Computed values

Crystal, Symmetry, System, Theory, Mean atomic volume [Å³ per atom]
Sn2STeSe2, Cm, -, optPBE-vdW, 36.2
Sc3Ru2Ni, Cmmm, -, r²SCAN+rVV10, 15.9
TiIrGe, "P-6m2, no. 187", -, r2SCAN, 15.0
K2NaZnF6, "Fm-3m, no. 225", -, PBEsol, 14.3
ordered Mg0.4Zn0.6S0.2Te0.8, "R3m, no. 160", +0.5% biaxial strain in the (11-20) plane, PBEsol, 28.0
Cs4OBrI, "I4mm, no. 107", -, optB88-vdW, 43.1
CsZnTlH4, "I4mm, no. 107", -, r2SCAN, 17.2
InAlPSb, Pmm2, -3% biaxial strain in the (001) plane, r2SCAN, 26.4
Ti4IrRh, "P4/mmm, no. 123", -, r2SCAN, 15.2
MoSi2-type Au2Al, I4/mmm, -0.5% biaxial strain in the (001) plane, HSE12, 16.3
ordered Ta0.25Nb1.75Mo, "I4/mmm, no. 139", -, PBEsol, 16.7
CdHg2S3, "Cmc2_1, no. 36", -, MACE-MPA-0+D3(BJ) (machine-learned potential), 25.8
Ba2TaO4, "I4/mmm, no. 139", at 6 GPa, PBEsol, 15.0
Al6P2AsSb3, P3m1, +3% biaxial strain in the (11-20) plane, HISS, 26.0
VAu4, "Fmmm, no. 69", -, BEEF-vdW, 17.5
NbMo3C2N2, "P-3m1, no. 164", -, r2SCAN, 10.4